| Formula | Symmetry | Case | Functional | Remark | Result |
|---|---|---|---|---|---|
| Al2Si2S3O3 | P1 | - | HISS | - | average volume per atom 14.2 A^3/atom |
| CuAuSrGe₂ | I4̄m2 | (001) in-plane biaxial strain of +1.5% | PET-OMat-S (machine-learned potential) | without LO-TO splitting | maximum zone-center phonon frequency (no LO-TO splitting) 199 1/cm |
| In₃PAs₂ | P3m1 | - | PET-MAD-S 1.6 (machine-learned potential) | - | enthalpy of formation -0.37 eV atom⁻¹ |
| AgKO₂ | C2/c | - | AM05 | - | calculated bandgap energy 1.23 eV |
| CdPtV₆ | Pm3̄ | - | DFT (LDA) | - | average volume per atom 13.5 A^3/atom |
| LaRu2As2 | I4/mmm | - | r2SCAN+SOC | - | near-Fermi-level density of states (DOS, window half-width ≈ 0.2 eV) 0.487 states/eV per atom |
| Hf₂CSn | R3̄m | - | DFT-HSE06 | - | calculated bandgap energy 0.00 eV |
| CdCsP | P6̄m2 | - | WC | - | enthalpy of formation -0.35 eV atom⁻¹ |
| trigonal Mg₃Sb₂ | - | uniaxially strained by +1.5% along [0001] | DFT-PBEsol | - | calculated minimum vertical band gap 1.137 eV |
| Ti4AlGe | I422 | - | DFT-HSE06 | - | near-Fermi-level density of states (DOS, window half-width ≈ 0.2 eV) 0.446 states/eV per atom; Hill-averaged shear modulus G_H 86.80 GPa; VRH-averaged elastic modulus E 214.5 GPa; single-crystal elastic constant C11 208.3 GPa; single-crystal elastic constant C12 115.5 GPa; single-crystal elastic constant C13 68.68 GPa |
| VO₂(R) | - | (110) in-plane biaxial strain of +1.5% | DFT-PBEsol | - | wavenumber of the lowest-lying optical phonon at the Brillouin zone centre (negative if imaginary) -279.9 1/cm |
| WZrS₂Te₂ | P3m1 | under 4 GPa pressure | DFT (LDA) | - | calculated bandgap energy 0.00 eV |